{"compound": "NaI", "space_group": "Fm-3m", "method": "PBEsol0", "calculated band gap [eV]": 5.15, "expt.": "band gap = 5.9 eV"}
{"compound": "KNaTa2O6", "space_group": "P4/mmm", "method": "DFT-PBE", "remark": "doubtful: it includes the strain energy of another functional's geometry", "formation energy [eV per atom]": -2.64}
{"compound": "InGaO3", "space_group": "P63/mmc", "system": "(0001)-plane biaxial strain: +1.6%, cell clamped out of plane", "method": "DFT (LDA)", "mean electron effective mass [electron masses]": 0.19}
{"compound": "chalcopyrite AgAlSe2", "method": "DFT-PBEsol", "bulk modulus [GPa]": 62}
{"compound": "Ta2B", "space_group": "P-3m1", "method": "DFT-PBEsol", "density [g/cm³]": 14.43, "mean distance to the nearest neighbour [Å]": 2.239, "lattice constant a [Å]": 3.147, "lattice constant c [Å]": 5.001, "mean distance from the B site to its 6 nearest neighbours [Å]": 2.239, "expt.": "Ta2B (C16, I4/mcm): density = 15.18 g/cm³ (X-ray density)"}
{"compound": "In3GaAl2Sb6", "space_group": "P-4m2", "system": "+2% (001) biaxial strain", "method": "DFT-PBEsol", "strain normal to the (001) plane [%]": -2.204}
{"compound": "Al4N3P", "space_group": "P3m1", "method": "DFT-PBE", "density of states within about 0.2 eV of the Fermi level [states/eV per atom]": 0.057}
{"compound": "SnPtS2Se2", "system": "sheet, +0.5% uniaxial strain in its plane, at right angles to a shortest lattice vector", "method": "DFT-PBEsol", "mean electron effective mass [electron masses]": 0.46}
{"compound": "Pd2Ni2SiGe3", "space_group": "Pm", "system": "-1.5% uniaxial strain parallel to [100]", "method": "DFT-PBEsol", "calculated band gap [eV]": 0.00}
{"compound": "Nb2W2S7Se", "space_group": "Pm", "method": "DFT (LDA)", "remark": "doubtful: it includes the strain energy of another functional's geometry", "formation energy [eV per atom]": -1.15}
{"compound": "TaNbP2", "space_group": "Pc", "system": "+2% biaxial strain in the (001) plane", "method": "PET-OMat-S+D3(BJ) (machine-learned potential)", "energy relative to the unstrained cell [meV/atom]": 15.43, "mean in-plane stress, positive in tension [GPa]": 7.604}
{"compound": "Ni3Cu5", "space_group": "P2/m", "system": "+1.5% (010) biaxial strain", "method": "DFT-r2SCAN", "remark": "doubtful", "density of states within about 0.2 eV of the Fermi level [states/eV per atom]": 0.794}
{"compound": "In2AlAs3", "space_group": "I-4m2", "method": "PET-MAD-S 1.6 (machine-learned potential)", "elastic constant C44 [GPa]": 40.48, "Poisson's ratio (Hill average)": 0.288, "Vickers hardness (empirical estimate) [GPa]": 4.523, "longitudinal speed of sound in a polycrystal [km/s]": 4.469, "transverse speed of sound in a polycrystal [km/s]": 2.438, "elastic Debye temperature [K]": 271.8}
{"compound": "Sn7Ge3Pb2", "space_group": "P3m1", "method": "MACE-MPA-0 (machine-learned potential)", "shear modulus (Hill average) [GPa]": 10.39, "Young's modulus (Hill average) [GPa]": 28.29, "elastic constant C11 [GPa]": 48.73, "elastic constant C12 [GPa]": 27.20, "elastic constant C13 [GPa]": 24.18, "elastic constant C33 [GPa]": 58.52}
{"compound": "Pb3S2Se", "space_group": "P-3m1", "system": "-1.6% biaxial strain in the (0001) plane", "method": "DFT (LDA)", "lattice constant a [Å]": 4.117, "lattice constant c [Å]": 10.43, "density [g/cm³]": 8.296, "mean distance to the nearest neighbour [Å]": 2.931, "shortest distance from S to its first shell of neighbours [Å]": 2.918, "longest distance from S to its first shell of neighbours [Å]": 2.919}
{"compound": "Ta3WO8", "space_group": "Cmmm", "method": "DFT-r2SCAN", "density of states within about 0.4 eV of the Fermi level [states/eV per atom]": 0.395}
{"compound": "HfNb2O6", "space_group": "I4/mmm", "method": "DFT-PBEsol", "density of states within about 0.2 eV of the Fermi level [states/eV per atom]": 0.936}
{"compound": "Cd2MnS2Se", "space_group": "P3m1", "method": "DFT-PBE", "remark": "not the ground state", "density [g/cm³]": 4.520, "mean distance to the nearest neighbour [Å]": 2.536, "lattice constant a [Å]": 4.185, "lattice constant c [Å]": 10.24, "mean distance from the Mn site to its 4 nearest neighbours [Å]": 2.506}
{"compound": "Ga5AlAs5Bi", "space_group": "P3m1", "method": "MACE-MPA-0 (machine-learned potential)", "shear modulus (Hill average) [GPa]": 25.40, "Young's modulus (Hill average) [GPa]": 66.43, "elastic constant C11 [GPa]": 92.29, "elastic constant C12 [GPa]": 44.53, "elastic constant C13 [GPa]": 32.77, "elastic constant C33 [GPa]": 114.0}
{"compound": "LiCl", "space_group": "F-43m", "method": "rev-vdW-DF2", "Poisson's ratio (Hill average)": 0.349, "longitudinal speed of sound in a polycrystal [km/s]": 4.552, "transverse speed of sound in a polycrystal [km/s]": 2.195, "elastic Debye temperature [K]": 268.0, "expt.": "LiCl (Fm-3m): Debye temperature = 422 K; LiCl (rock salt, Fm-3m): Poisson's ratio = 0.248 (295 K, Hill average of single-crystal constants, ultrasonic pulse), longitudinal speed of sound = 5.17 km/s (300 K, Hill average of single-crystal constants, ultrasonic pulse), transverse speed of sound = 3.108 km/s (300 K, Hill average of single-crystal constants, ultrasonic pulse)"}
{"compound": "ZrTi2N3", "space_group": "I4/mmm", "system": "+2% biaxial strain in the (001) plane, other dimensions held", "method": "DFT-PBEsol", "calculated band gap [eV]": 0.00}
{"compound": "As2Se3", "space_group": "C2/m", "system": "+2% (100) biaxial strain", "method": "PBE+D3(BJ)", "lowest optical phonon at the zone centre (negative if imaginary) [cm⁻¹]": 49.00}
{"compound": "HfTiSi2N4O2", "space_group": "P1", "method": "DFT-PBE", "density [g/cm³]": 4.443, "mean distance to the nearest neighbour [Å]": 1.746, "lattice constant a [Å]": 5.300, "lattice constant b [Å]": 5.439, "lattice constant c [Å]": 5.574, "mean distance from the Ti site to its 4 nearest neighbours [Å]": 1.932}
{"compound": "Al3As2PO12", "space_group": "C2", "system": "+0.8% uniaxial strain parallel to [001]", "method": "DFT-PBE", "lattice constant a [Å]": 8.788, "lattice constant b [Å]": 5.142, "lattice constant c [Å]": 11.45, "density [g/cm³]": 2.913, "mean distance to the nearest neighbour [Å]": 1.667, "shortest distance from O to its first shell of neighbours [Å]": 1.538}
{"compound": "SnSi2", "space_group": "P3m1", "method": "GFN1-xTB (tight binding)", "volume [Å³ per atom]": 25.2}
{"compound": "MoWP2Br2", "space_group": "P-6m2", "method": "PBE+D3(BJ)", "volume [Å³ per atom]": 18.0}
{"compound": "L10 PdZn", "space_group": "P4/mmm", "system": "+1.6% uniaxial strain parallel to [001]", "method": "DFT-PBEsol", "mean transverse strain [%]": -0.625}
{"compound": "YScAl2O6", "space_group": "I-42m", "method": "DFT-PBE", "remark": "without LO-TO splitting", "highest zone-center phonon frequency [cm⁻¹]": 794}
{"compound": "GeSb2S4", "space_group": "R3m", "method": "rev-vdW-DF2", "density [g/cm³]": 4.524, "mean distance to the nearest neighbour [Å]": 2.663, "lattice constant a [Å]": 3.870, "lattice constant c [Å]": 37.74, "mean distance from the S site to its first shell of neighbours [Å]": 2.797}
{"compound": "SrPbF4", "space_group": "P4/nmm", "method": "HSE06@PBE", "calculated band gap [eV]": 5.25}
{"compound": "HfTiO4", "space_group": "I-4m2", "system": "sheared by +2.25% between the [110] and [001] axes", "method": "DFT-PBE", "remark": "doubtful: the cells may differ in a second way, such as a distortion that only some of them made, so their differences needn't come from the stated change", "energy relative to the unstrained cell [meV/atom]": -0.582, "shear stress [GPa]": 1.111}
{"compound": "rock-salt LiF", "method": "DFT-PBEsol", "density [g/cm³]": 2.686, "mean distance to the nearest neighbour [Å]": 2.002, "lattice constant a [Å]": 4.003, "mean distance from the Li site to its 6 nearest neighbours [Å]": 2.002, "expt.": "density = 2601 kg/m³, or 2.601 g/cm³ (298 K), a = 4.02 Å"}